[rev-vdW-DF2] amorphous SiO2 surface carrying 4.1 × 10¹⁴ OH/cm², band of the O-H stretch of OH bonded to Hf (the lower in wavenumber of 2 such; one mode per cell) at the reacting site before the step O-H* + O-Hf(OH)3* → (O)2Hf(OH)2* + H2O (earlier: HfCl4 binds at O-H and loses Cl as HCl, then H2O replaces the grafted group's Cl with OH, releasing HCl (three times)), cell area 1.5 nm² (remark: one small patch, and a learned potential made the glass): d_avg of the bonds involved in the stretching mode = 0.971 Å
[GGA-PBEsol] bare amorphous InGaZnO4, band of the antisymmetric C-H stretch of CH3 bonded to two Zn (the lower in wavenumber of 2 such; one mode per cell) at the reacting site after the step AlMe2* → AlMe* + Me* (earlier: AlMe3 monomer dissociates at its bond to Me), 1.2 nm² cell (remark: one small patch, and a learned potential made the glass; the product may have lower forms): d_avg of the bonds involved in the stretching mode = 1.109 Å